Calculated properties

| Compound | Symmetry | System | Theory | Remark | Result |
|---|---|---|---|---|---|
| hexagonal lanthanum sesquioxide | - | Sr_{La}, μ_tot(q = 0) = 1 μB, μ_tot(q = -1) = 0 μB | DD-r²SCAN | the same atoms are lower as another defect; such values missed their lab check | effective phonon energy (charge 0, along the 0/-1 configuration coordinate) 22 meV; relaxation energy (charge -1, from the geometry of charge 0) 1.11 eV; Huang Rhys factor (charge -1, from the geometry of charge 0) 39; effective phonon energy (charge -1, along the 0/-1 configuration coordinate) 23 meV; emission width at 0 K (electron capture at charge 0) 0.46 eV |
| beta-gallium sesquioxide | C2/m | V_{Ga}–Zr_{Ga} complex, 4-fold O-coordinated Ga site (mean distance 1.84 Å) and 4-fold O-coordinated Ga site (mean distance 1.84 Å), total magnetic moment 1 μB for q = +1 and 2 μB for q = 0, metastable configuration for q = +1 | HISS | it has rearranged away from the named sites; one charge is never the lowest (negative U); may be a broken-symmetry spin state; its two charges lie on unlike sites; such values missed their lab check | effective phonon energy (charge +1, along the +1/0 configuration coordinate) 30 meV; relaxation energy (charge 0, from the geometry of charge +1) 1.63 eV; Huang Rhys factor (charge 0, from the geometry of charge +1) 40; effective phonon energy (charge 0, along the +1/0 configuration coordinate) 37 meV; emission width at 0 K (electron capture at charge +1) 0.62 eV |